Computed values

| Formula | Space group | System | Method | Remark | Result |
|---|---|---|---|---|---|
| isolated neutral Ge–Cs atom pair | - | lowest potential curve found, separated-atom asymptote set to zero | scalar-relativistic PBE0 | not checked against measurements | pair potential V(r) at r = 0.7 Å 843.8 eV; pair potential V(r) at r = 0.8 Å 512.8 eV; pair potential V(r) at r = 0.9 Å 317.4 eV; pair potential V(r) at r = 1 Å 204.1 eV; pair potential V(r) at r = 1.1 Å 136.1 eV; pair potential V(r) at r = 1.2 Å 92.98 eV |
| gas-phase reaction HfCp2I2 → HfCp2I + I | - | - | a collision-limit estimate on CCSD(T)//PBE0-D3(BJ) | not checked against measurements | upper limit of log10 k∞ (k∞ in s⁻¹) at 200 °C -17.4; upper limit of log10 k∞ (k∞ in s⁻¹) at 300 °C -11.4; upper limit of log10 k∞ (k∞ in s⁻¹) at 400 °C -7.2 |
| O vacancy occupied by two H atoms in amorphous InGaZnO4 with a cooling rate of 3 K ps⁻¹ | - | site-averaged value | r2SCAN | a learned potential made the glass; not checked against measurements; the RPA puts such levels lower in energy | (2+/0) defect level below the bottom of the conduction band -0.72 eV; (+2/0) charge transition level below the conduction band minimum, after any downhill hop in each charge state -0.67 eV |
| 180° ferroelectric domain wall lying in the (21-30) plane of wurtzite ZnS | - | kinked IDB*, kink spacing 2½ cells, migrating by kink motion, -2% biaxial strain perpendicular to the polar axis | HSE06 on r2SCAN+rVV10 geometries | not checked against measurements | domain wall energy 183.9 mJ/m²; energy barrier for domain-wall motion by one step, per unit area 96.7 mJ/m² |
| oxidation of the Ge–H bond in the germanium cluster model Ge(GeH3)2F-H by HO2⁻ in water | - | multistep oxidation in 1 M etchant with 3 extra explicit solvent waters | ωB97M-V/SMD//B3LYP-D4 | this method missed its lab check; probably too high, as this functional overestimates saddles with a long O-O bond; ωB97M-V's barriers for Ge and SiGe are far above those from measured etch rates | activation free energy at 25 °C (largest rise from the reactants or any earlier minimum) 121.3 kJ/mol; common logarithm of the transition-state theory (TST) rate per bond per second in 1 molar etchant at 25 °C -8.5; per-bond log_10(k_TST/L mol⁻¹ s⁻¹) at 25 °C in the dilute limit -6.1 |
| rutile GeO2 | P42/mnm | interstitial Si, in the lowest form on its migration path | r2SCAN | not checked against measurements | lowest diagonal component of the elastic dipole tensor in its principal axes, for charge state +4 and a Fermi level at the valence band edge (positive if it swells the crystal) 21.3 eV; median eigenvalue of P_ij for q = +4 and E_F = E_v (positive = lattice expansion) 27.1 eV; maximum principal elastic dipole, charge +4, E_F − E_VBM = 0 (positive for expansion) 39.2 eV |
| clean Si(001)-2×1 | - | reaction H2O(g) → OH* + H* (dissociative adsorption; OH goes to the Si atom and H to the Ge atom) at neighbouring atoms of two dimers in one row (bare Si and bare Ge), 2.36 nm² cell | rev-vdW-DF2//r2SCAN+rVV10 | not checked against measurements; the adsorbed state is at another site | E_ads of the unreacted molecule (negative = bound) -0.80 eV |
| F⁻-mediated splitting of Ti(OH)2F-OTi(OH)3 (TiO2 model cluster) at its Ti–O bond under aqueous conditions | - | 3 additional explicit waters, etchant concentration 1 mol/L, via initial coordination of the entering group to the metal | ωB97M-V/C-PCM//B3LYP-D4 | this method missed its lab check; includes the metal's uptake of water; the metal may hold too few waters; forms with a further bridge, which can be much lower, were left out | Gibbs energy change ΔG for forming the prereaction complex from the separated reactants at 25 °C -19.7 kJ/mol; Gibbs free energy of the first transition state (Ti-F bond formation) relative to the separated reactants at 25 °C 1.7 kJ/mol; Gibbs free energy of the first intermediate (bond intact, new non-water ligand on the metal) relative to the separated reactants at 25 °C -51.2 kJ/mol; G_rel of the 2nd TS (H transfer, 25 °C, reference: reactants at infinite separation) -3.4 kJ/mol; relative free energy of the bond-intact second intermediate bearing a new non-aqua ligand on the metal (25 °C, sum of isolated reactants set to zero) -22.7 kJ/mol; TS3 free energy vs. free reactants (Ti-O bond rupture, 25 °C) -5.4 kJ/mol |
| one Cu atom on free-standing monolayer 1T-PtSe2 with one Pt vacancy | - | at the transition state for passing through | r2SCAN+rVV10 | the spin state depends on the k-mesh | Hirshfeld moment on Cu 0.07 μ_B; total spin moment of the cell 1 μ_B |
| hydroxylated monoclinic HfO2(-111), with 2.3 terminal OH and 2.3 bridging OH per nm² | - | surface O atom (bonded to Hf, and to Hf of the adsorbate; accepting an H bond from O; level with the adsorbate-free surface's top heavy atom) beside the adsorbed product of the step O-H* + Hf(NEt2)4 → O-Hf(NEt2)3* + HNEt2, coverage 0.76 per nm² | r2SCAN on r2SCAN+rVV10 geometries | the product may have lower forms | Bader charge on O in the ground state -1.25 e; Bader charge on O in the core-hole state, including the charge of the hole -0.76 e |
| Si(100)-(2×1) with one OH and one H on each dimer, all OH on the same side of the dimer row, after replacing 1.7 OH per nm² by Cl | - | 1.18 nm² surface cell | r2SCAN+rVV10 | from a provisional projection | average Cl–Si ICOHP of added Cl bonded to 1 Si -6.66 eV; mean ICOBI per Cl–Si bond, added Cl with 1 Si neighbors 0.84 |
| 3C-silicon carbide | F-43m | F_C, q = +3, no scattering by free electrons or holes | HSE06 (partly with r2SCAN force constants) + T-matrix and Boltzmann transport | the same calculation in r2SCAN missed its lab check on dopants that give free carriers; the defect's scattering is probably a little low; rough, as a distortion around the defect is nearly unstable | defect concentration for a 10% reduction in lattice thermal conductivity at 300 K 3.2e+18 per cm³; defect concentration for a 50% reduction in lattice thermal conductivity at 300 K 6.2e+19 per cm³ |
| cleavage of NH2* into NH* and H* on Ru(0001) with 9.8 NH per nm² preadsorbed | - | surface cell area 1.02 nm² | harmonic transition-state theory on optB88-vdW//rev-vdW-DF2 | the same calculation in rev-vdW-DF2 missed its lab check on clean surfaces' barriers; the layer rearranges into a higher form than its reference, and a lower one may exist; the barrier may be too high, as the path starts above the reactants' lowest state | lg(k_fwd/s⁻¹) at 200 °C 1.5; lg(k_fwd/s⁻¹) at 300 °C 3.5; lg(k_fwd/s⁻¹) at 400 °C 5.0 |
| HBr on hydroxylated α-quartz SiO2(0001) with 9.7 geminal (Q2) silanols per nm² | - | molecular adsorption, coverage 0.70 nm⁻² | RPBE-D3//r2SCAN+rVV10 | the same calculation in r2SCAN+rVV10 missed its lab check | E_ad (negative values indicate attraction to the surface) -0.23 eV |
| aqueous cleavage of the P-O bond of PO(OH)2-OPO(OH)2 (a cluster model of phosphosilicate glass) by water (helped by H3PO4) | - | microsolvated by 3 additional H2O, c(etchant) = 1 mol/L, direct path without an adduct | ωB97M-V/SMD//B3LYP-D4 | this method missed its lab check | activation free energy at 25 °C (largest rise from the reactants or any earlier minimum) 114.3 kJ/mol; common logarithm of the transition-state theory (TST) rate per bond per second in 1 molar etchant at 25 °C -7.2; per-bond log_10(k_TST/L mol⁻¹ s⁻¹) at 25 °C in the dilute limit -0.7 |
| the aqueous reaction CH3C(O)OOH + GeHF2(GeH3) → CH3COOH + GeHF2(OGeH3) | - | undissociated molecules at 1 mol/L in pure water, no explicit solvent | r2SCAN-D4/SMD//B3LYP-D4 | checked against only a few measurements | ΔG of reaction (25 °C) -356.4 kJ/mol |
| SiH(CH3)3 + CH3OH → Si(CH3)3(OCH3) + H2 (gas-phase protonolysis) | - | - | ωB97M-V//ωB97X-D3(BJ) | - | H(products) − H(reactants) at 298 K -98.6 kJ/mol; reaction free energy ΔG at 100 °C and 1 bar -85.4 kJ/mol; reaction free energy ΔG at 200 °C and 1 bar -81.9 kJ/mol; reaction free energy ΔG at 300 °C and 1 bar -78.6 kJ/mol; reaction free energy ΔG at 400 °C and 1 bar -75.4 kJ/mol |
| amorphous In-Zn oxide (In:Zn = 1:1) | - | O atom (bonded to 1 In and 3 Zn; 3.32 Å from the defect) at interstitial H (charge -1; as H on metal; nearest metals Zn at 1.7 Å, Zn at 1.8 Å, In at 2.8 Å, Zn at 2.9 Å and Zn at 3.1 Å) | LAK on r2SCAN geometries | such values missed their lab check; a learned potential made the glass; usually not the lowest form at this charge | electric quadrupole coupling constant C_Q of the O-17 nucleus -1.56 MHz |
| V2AlC | P63/mmc | Cu on V's site | r2SCAN | - | Cu site moment, m(Cu) 0.0 μ_B; relaxation volume ΔV_rel 0.8 Å3; nearest Cu–C separation 2.13 angstrom; nearest Cu–Al separation 2.61 angstrom |
| NH2/NH-terminated amorphous Si3N4 (4.3 NH2/nm², 4.3 NH/nm²) | - | methanesulfonic acid adsorbed, 1.16 nm² supercell | transition-state theory on ωB97M-V//r2SCAN+rVV10 | not checked against measurements; one patch of a glass that a learned potential made; the slab has a lower form | activation energy of non-dissociative desorption at 250 °C (Arrhenius) 0.99 eV; common logarithm of k_des in s⁻¹ for the molecularly adsorbed species leaving intact at 150 °C 5.7; common logarithm of k_des in s⁻¹ for the molecularly adsorbed species leaving intact at 250 °C 8.0; common logarithm of k_des in s⁻¹ for the molecularly adsorbed species leaving intact at 350 °C 9.5; common logarithm of k_des in s⁻¹ for the molecularly adsorbed species leaving intact at 450 °C 10.6 |
| second transition state in the aqueous cleavage of the Si-Si bond of SiH2(OH)-SiH2OH (a cluster model of silicon) by F⁻ | - | 3 further explicit waters, etchant at 1 mol/L, associative path; at this point: Si-Si breaks | B3LYP-D4/C-PCM | - | distance between the central Si and the leaving Si 3.082 angstrom; magnitude of the imaginary vibrational frequency 98 cm⁻¹ |
| Pbcn-phase Hf0.5Zr0.5O2 with Ga and Ta substituting 12.5% and 12.5% of the cations, respectively | - | fully relaxed Hf12Zr12Ga4Ta4O64 supercell, one special quasi-random structure | r2SCAN | not checked against measurements | short lattice constant of the pseudocubic cell 4.879 angstrom; pseudocubic lattice parameter b_pc, with a_pc ≤ b_pc ≤ c_pc 5.158 angstrom; long-axis lattice parameter of the pseudocubic cell 5.692 angstrom |
| CH3NCH2(ads) → CH3NCH(ads) + H(ads) on HfSi(210) (Si termination, b < c < a setting) | - | - | r2SCAN+rVV10//rev-vdW-DF2 | the same calculation in rev-vdW-DF2 missed its lab check | activation barrier relative to the adsorbed reactant 0.59 eV; TS energy vs. gas-phase reactant -1.20 eV |
| the gas-phase dissociation Ga(allyl)Me → GaMe + allyl | - | - | ωB97M-V//ωB97X-D3(BJ) | not checked against measurements | bond dissociation energy at 0 K 0.73 eV |